Calculated properties

r²SCAN+rVV10 gives NbAgRb2S4 (No. 70) a vibrational contribution to the free energy at 50 K of 30 meV atom⁻¹, a vibrational contribution to the free energy at 100 K of 23 meV atom⁻¹, a vibrational contribution to the free energy at 200 K of -2 meV atom⁻¹, a vibrational contribution to the free energy at 298 K of -37 meV atom⁻¹, a vibrational contribution to the free energy at 600 K of -189 meV atom⁻¹ and a vibrational contribution to the free energy at 1000 K of -449 meV atom⁻¹.
r²SCAN gives orthorhombic-I HfO2 a vibrational contribution to the free energy at 50 K of 68 meV atom⁻¹, a vibrational contribution to the free energy at 100 K of 67 meV atom⁻¹, a vibrational contribution to the free energy at 200 K of 59 meV atom⁻¹, a vibrational contribution to the free energy at 298 K of 43 meV atom⁻¹, a vibrational contribution to the free energy at 600 K of -40 meV atom⁻¹ and a vibrational contribution to the free energy at 1000 K of -205 meV atom⁻¹.
r²SCAN+rVV10 gives AuYCaTe3 (No. 11) a vibrational contribution to the free energy at 50 K of 17 meV atom⁻¹, a vibrational contribution to the free energy at 100 K of 9 meV atom⁻¹, a vibrational contribution to the free energy at 200 K of -22 meV atom⁻¹, a vibrational contribution to the free energy at 298 K of -65 meV atom⁻¹, a vibrational contribution to the free energy at 600 K of -241 meV atom⁻¹ and a vibrational contribution to the free energy at 1000 K of -534 meV atom⁻¹.
r²SCAN+U gives natisite-type VLi2SiO5 a vibrational contribution to the free energy at 50 K of 84 meV atom⁻¹, a vibrational contribution to the free energy at 100 K of 83 meV atom⁻¹, a vibrational contribution to the free energy at 200 K of 76 meV atom⁻¹, a vibrational contribution to the free energy at 298 K of 64 meV atom⁻¹, a vibrational contribution to the free energy at 600 K of -8 meV atom⁻¹ and a vibrational contribution to the free energy at 1000 K of -156 meV atom⁻¹.